{"formula": "La2Si3Zn", "sg": "P-6m2, No. 187", "xc": "DFT (r2SCAN)", "mean Bader effective charge QB of La [e]": 1.43, "mean Bader effective charge QB of Zn [e]": -0.37, "mean Bader effective charge QB of Si [e]": -0.83}
{"formula": "Cs2PuI2Cl4", "sg": "C2/m", "xc": "r2SCAN+rVV10", "energy separation to the next valence band of the same spin [eV]": 0.16}
{"formula": "Ni6Se2Si", "sg": "I4mm, No. 107", "xc": "DFT (r2SCAN)", "ωp [eV]": 2.32, "√⟨v_F²⟩ [×10⁵ m/s]": 2.58, "resistivity–mean free path product (ρλ) [×10⁻¹⁶ Ω m²]": 26.0, "minimum unscreened plasma frequency [eV]": 1.02, "maximum plasma frequency [eV]": 2.75, "ρλ product along the best axis [×10⁻¹⁶ Ω m²]": 18.8}
{"formula": "Cs3F6K2Tl", "sg": "C2/m, No. 12", "xc": "DFT (r2SCAN)", "volume [Å^3/atom]": 23.2}
{"formula": "CeKS4V", "sg": "P21/m, No. 11", "xc": "r2SCAN+rVV10", "ωp [eV]": 0.59, "√⟨v_F²⟩ [×10⁵ m/s]": 1.00, "resistivity–mean free path product (ρλ) [×10⁻¹⁶ Ω m²]": 154, "minimum unscreened plasma frequency [eV]": 0.31, "maximum plasma frequency [eV]": 0.74, "ρλ product along the best axis [×10⁻¹⁶ Ω m²]": 98.7}
{"formula": "Au6Si2Sr", "sg": "P4/mmm, No. 123", "xc": "DFT (r2SCAN)", "unscreened Drude plasma frequency ħω_p [eV]": 5.31, "lowest unscreened intraband plasma energy over electric-field directions [eV]": 4.25, "lowest bulk plasmon energy [eV]": 11.85, "plasmonic quality factor −ε1/ε2 at 633 nm": 0.40, "fraction of incident sunlight absorbed by an opaque specimen [%]": 36, "visible light transmission (VLT) through a 10 nm film [%]": 26}
{"formula": "CuFeMg14O16", "sg": "P4/mmm, No. 123", "xc": "r2SCAN+U", "3d-projected local density of states at the Fermi level per eV per copper atom": 0.96, "3d-projected local density of states at the Fermi level per eV per iron atom": 1.18, "2p-projected local density of states at the Fermi level per eV per oxygen atom": 0.032}
{"formula": "CeKNO", "sg": "R3m, No. 160", "xc": "hybrid DFT (HSE06)", "calculated energy band gap [eV]": 3.21}
{"formula": "AgBiS8Y4", "sg": "R3m, No. 160", "xc": "r2SCAN+rVV10", "G [GPa]": 17.2, "Young's modulus E [GPa]": 47.4, "Poisson's ratio ν": 0.38, "ρ [g/cm^3]": 4.24, "bulk modulus −V(∂P/∂V) [GPa]": 63.6, "universal anisotropic index": 0.57}
{"formula": "Ca8Ga2Ge", "sg": "C2/m, No. 12", "xc": "DFT (r2SCAN)", "fractional change in magnetic moment per fractional change in volume": 0.76, "bulk modulus −V(∂P/∂V) [GPa]": 26.3}
{"formula": "Bi4GeTe6S", "sg": "P-3m1", "xc": "hybrid DFT (HSE06)", "calculated minimum vertical gap between the valence and conduction bands [eV]": 0.76, "calculated energy gap including spin-orbit interaction [eV]": 0.00}
{"formula": "MnO9Se3", "sg": "Cc, No. 9", "xc": "r2SCAN+U", "Mn 3d PDOS per atom integrated over occupied states": 5.1, "mean energy of the filled manganese 3d states measured from the valence band edge [eV]": -1.84, "Se 4p PDOS per atom integrated over occupied states": 1.7, "mean energy of the filled selenium 4p states measured from the valence band edge [eV]": -5.85, "O 2p PDOS per atom integrated over occupied states": 4.8, "mean energy of the filled oxygen 2p states measured from the valence band edge [eV]": -3.32}
{"formula": "Ba3Se2Te", "sg": "Immm, No. 71", "xc": "r2SCAN+rVV10", "electron band mass [m_e]": 0.41}
{"formula": "Nb10O47Sr22", "sg": "P1, No. 1", "xc": "DFT (r2SCAN)", "volume [Å^3/atom]": 15.5}
{"formula": "CuInMgY", "sg": "F-43m, No. 216", "xc": "DFT (r2SCAN)", "Y 4d PDOS per atom integrated over occupied states": 2.5, "DOS-weighted average of E − EF over occupied Y 4d states [eV]": -2.23, "Cu 3d PDOS per atom integrated over occupied states": 9.8, "DOS-weighted average of E − EF over occupied Cu 3d states [eV]": -2.91, "In 5s PDOS per atom integrated over occupied states": 1.3, "DOS-weighted average of E − EF over occupied In 5s states [eV]": -6.13}
{"formula": "Br8In3K3Mg", "sg": "R-3m, No. 166", "xc": "hybrid DFT (HSE06)", "calculated energy band gap [eV]": 3.62}
{"formula": "Mg5WRh6", "sg": "Immm", "xc": "DFT (r2SCAN)", "5d-projected local density of states at the Fermi level per eV per tungsten atom": 0.43, "4d-projected local density of states at the Fermi level per eV per rhodium atom": 0.40}
{"formula": "Nb2Rh9Ti", "sg": "P4/mmm, No. 123", "xc": "DFT (r2SCAN)", "interband contribution to ε2 at 0.5 eV": 20, "interband contribution to ε2 at 0.75 eV": 31, "interband contribution to ε2 at 1 eV": 54, "interband contribution to ε2 at 1.25 eV": 36, "interband contribution to ε2 at 1.5 eV": 40, "interband contribution to ε2 at 2 eV": 43}
{"formula": "AuHf3Sb2Zr3", "sg": "P-62m, No. 189", "xc": "DFT (r2SCAN)", "average Bader volume of Hf [Å^3]": 17.7, "average Bader volume of Zr [Å^3]": 18.1, "average Bader volume of Au [Å^3]": 27.9, "average Bader volume of Sb [Å^3]": 30.7}
{"formula": "AlSc3", "sg": "P63/mmc, No. 194", "xc": "DFT (r2SCAN)", "small-sphere absorption in water over the 400–700 nm range [μm²/μm³]": 19, "small-sphere absorption in water over the 700–1350 nm range [μm²/μm³]": 5.4}
{"formula": "IrNb2Ni2", "sg": "P4/mbm, No. 127", "xc": "DFT (r2SCAN)", "λ at the reflectance dip [nm]": 730, "reflectance at the dip [%]": 52}
{"formula": "Na2V3Br8", "sg": "R-3m", "xc": "r2SCAN+U+rVV10", "electron band mass [m_e]": 2.30}
{"formula": "Br4FPa", "sg": "I4/m, No. 87", "xc": "r2SCAN + spin-orbit coupling", "r2SCAN-calculated gap including spin-orbit effects [eV]": 1.81}
{"formula": "Er2PbPd2", "sg": "P4/mbm, No. 127", "xc": "DFT (r2SCAN)", "E_f [eV per atom]": -0.93}